{"compound": "Li2MgHgF8", "space_group": "Cmmm", "method": "DFT (r2SCAN)", "volume [A^3/atom]": 11.5}
{"compound": "Mg2Pd5Bi", "space_group": "Pbam", "method": "DFT (r2SCAN)", "volume [A^3/atom]": 16.5}
{"compound": "Zr2Pt4AlSi3", "space_group": "P-4m2", "method": "DFT (r2SCAN)", "volume [A^3/atom]": 16.3}
{"compound": "La2GeO4Se", "space_group": "Pbcm", "method": "DFT (r2SCAN)", "volume [A^3/atom]": 16.9}